| formula | space group | method | remark | energy relative to the composition-weighted average of Na₅CuAs₂ and Na₅LiAs₂ in their R-3m forms [meV per atom] |
|---|---|---|---|---|
| Na10LiCuAs4 | P2/m | DFT-LDA | doubtful: it includes the strain energy of another functional's geometry | 2.630 |